First-principles data

Si2N2O (Cmc21, No. 36), oxygen antisite on the nitrogen site neighboring an oxygen antisite on the nitrogen site (ON–ON), charge -2, atom: Si with 2 O at 1.63 to 1.67 Å, 1 N at 1.74 Å and 1 Si at 2.25 Å, 1.4 Å from the defect by r²SCAN (remark: the vacancy's electrons may be shared out unevenly) -> ground-state Bader charge of Si 1.96 e, Si Bader charge variation ΔQ with respect to the perfect lattice -1.17 e
dissociative electron capture by gaseous MoBr4 to give MoBr3 + Br⁻ by PBE0-D3(BJ)//ωB97X-D3(BJ) (remark: not checked against measurements) -> thermochemical threshold at 0 K -0.37 eV
aqueous half-reaction [Cr(OH)(H2O)5]²⁺ + H⁺ + e⁻ ⇌ [Cr(H2O)6]²⁺ by r2SCAN-D4/SMD//B3LYP-D4 with 12 explicit outer waters (remark: the method's mean absolute error on like measurements is 0.30 V) -> standard reduction potential vs. SHE -0.88 V
MnCl2 (10-14) surface, reaction Mn(CO)* + CO(g) → Mn(CO)2* at a top Mn atom (originally bonded to 5 Cl), 1.58 nm² cell by RPBE//r2SCAN+rVV10 (remark: not checked against measurements; a state may be metastable) -> ligand-uptake reaction energy 0.57 eV